Simulation summary

r2SCAN run on Ca2MgCu3As4 (space group P-4m2) finished: mean Bader basin volume (Ca) = 14.2 Å³, mean Bader basin volume (Mg) = 6.1 Å³, mean Bader basin volume (Cu) = 15.2 Å³, mean Bader basin volume (As) = 26.6 Å³
r2SCAN run on CaYAgGe (space group F-43m) finished: mean Bader basin volume (Ca) = 13.8 Å³, mean Bader basin volume (Y) = 17.4 Å³, mean Bader basin volume (Ag) = 29.0 Å³, mean Bader basin volume (Ge) = 33.2 Å³
r2SCAN+rVV10 run on CsTlCdSe2 (space group C2/m) finished: mean Bader basin volume (Cs) = 38.8 Å³, mean Bader basin volume (Tl) = 35.9 Å³, mean Bader basin volume (Cd) = 21.8 Å³, mean Bader basin volume (Se) = 37.2 Å³
r2SCAN+rVV10 run on Y6Rh2AuTe3 (space group C2/m) finished: mean Bader basin volume (Y) = 16.4 Å³, mean Bader basin volume (Rh) = 33.1 Å³, mean Bader basin volume (Au) = 34.9 Å³, mean Bader basin volume (Te) = 40.2 Å³
r2SCAN run on Sc3S (space group Cmcm) finished: mean Bader basin volume (Sc) = 17.8 Å³, mean Bader basin volume (S) = 24.1 Å³
r2SCAN+rVV10 run on CoTa4Te4 (space group Pbam) finished: mean Bader basin volume (Co) = 13.1 Å³, mean Bader basin volume (Ta) = 15.4 Å³, mean Bader basin volume (Te) = 39.4 Å³
r2SCAN+rVV10 run on LaMnInS3 (space group P21/m) finished: mean Bader basin volume (La) = 20.9 Å³, mean Bader basin volume (Mn) = 13.1 Å³, mean Bader basin volume (In) = 29.5 Å³, mean Bader basin volume (S) = 28.2 Å³
r2SCAN+rVV10 run on Fr2Li2HfPo4 (space group C222) finished: mean Bader basin volume (Fr) = 45.9 Å³, mean Bader basin volume (Li) = 4.2 Å³, mean Bader basin volume (Hf) = 18.9 Å³, mean Bader basin volume (Po) = 60.5 Å³
r2SCAN run on BaB4O6F2 (space group P21/c) finished: mean Bader basin volume (Ba) = 23.8 Å³, mean Bader basin volume (B) = 1.3 Å³, mean Bader basin volume (O) = 14.4 Å³, mean Bader basin volume (F) = 14.6 Å³
r2SCAN+rVV10 run on MoAt3 (space group P63/mcm) finished: mean Bader basin volume (Mo) = 17.4 Å³, mean Bader basin volume (At) = 45.8 Å³
r2SCAN+rVV10 run on Ba6AuP3 (space group P21/m) finished: mean Bader basin volume (Ba) = 33.2 Å³, mean Bader basin volume (Au) = 47.4 Å³, mean Bader basin volume (P) = 46.4 Å³
r2SCAN run on EuRhGe3 (space group I4mm) finished: mean Bader basin volume (Eu) = 19.4 Å³, mean Bader basin volume (Rh) = 20.6 Å³, mean Bader basin volume (Ge) = 19.2 Å³
r2SCAN run on Gd2Be2GeSi (space group P-6m2) finished: mean Bader basin volume (Gd) = 18.2 Å³, mean Bader basin volume (Be) = 4.7 Å³, mean Bader basin volume (Ge) = 31.8 Å³, mean Bader basin volume (Si) = 31.5 Å³
r2SCAN run on SbP4O12 (space group C2/c) finished: mean Bader basin volume (Sb) = 11.9 Å³, mean Bader basin volume (P) = 3.0 Å³, mean Bader basin volume (O) = 16.7 Å³
r2SCAN run on TiRh5 (space group Cmmm) finished: mean Bader basin volume (Ti) = 8.8 Å³, mean Bader basin volume (Rh) = 14.9 Å³
r2SCAN run on Sc11Pd4Al9 (space group Cmmm) finished: mean Bader basin volume (Sc) = 12.0 Å³, mean Bader basin volume (Pd) = 25.5 Å³, mean Bader basin volume (Al) = 24.4 Å³